compound; symmetry; functional; mean Bader charge (Sc) [e]; mean Bader charge (Pd) [e]; mean Bader charge (Ga) [e]
orthorhombic GaPd₂Sc₂; Immm, no. 71; r2SCAN meta-GGA; 1.58; -1.41; -0.34